Simulation summary

## Ca1 Cl6 Hf1 (P-31c, trigonal)
r²SCAN+rVV10 results
11 component of the elastic stiffness tensor in Voigt notation: 29.1 GPa
12 component of the elastic stiffness tensor in Voigt notation: 16.3 GPa
13 component of the elastic stiffness tensor in Voigt notation: 4.9 GPa
33 component of the elastic stiffness tensor in Voigt notation: 20.8 GPa
44 component of the elastic stiffness tensor in Voigt notation: 5.7 GPa
15 component of the elastic stiffness tensor in Voigt notation: -1.5 GPa

## Cd13 K1 (Fm-3c, cubic)
r²SCAN results
11 component of the elastic stiffness tensor in Voigt notation: 98.9 GPa
12 component of the elastic stiffness tensor in Voigt notation: 25.2 GPa
44 component of the elastic stiffness tensor in Voigt notation: 26.5 GPa